First-principles data

At the r2SCAN level, Al1 Mg2 Na1 S4 (space group #121) shows a mean electron mass of 0.29 electron masses.
According to PBEsol, Fe substituting for Ti in Ba2TiO4 (space group P21/c) (1 in 4) has a net spin moment of the cell of 4 μB and a largest spin moment on one atom of 2.704 μB.
According to SevenNet-0 (machine-learned potential), an As_Sb center in Bi2 Hf4 P1 Sb1 (space group #164) (1 out of 4) has a substitution energy of -1.4 eV.
At the optPBE-vdW level, Y3Sc3RhSi2 (space group P-62m) shows a density of states within about 0.4 eV of the Fermi level of 1.141 states/eV per atom.